Calculations on neutral interstitial Zr (Zrᵢ) in Ag1 Zr4 (I4/mmm, tetragonal) (25-atom simulation cell) with PBEsol yield an average DOS within approximately ±0.4 eV of the Fermi level of 1.029 states/eV per atom.